Crystal; Space group; Method; Calculated band gap [eV]
NaAgTe; Pnma; DD-RSH-CAM with spin-orbit coupling; 1.35
TlZnCrO4(OH); Pnma; DD-r2SCANH with spin-orbit coupling; 3.03
Ba2ThSnO6; C2/m; DD-r2SCANH with spin-orbit coupling; 6.59
LiSbTe2; R-3m; DD-RSH-CAM with spin-orbit coupling; 0.82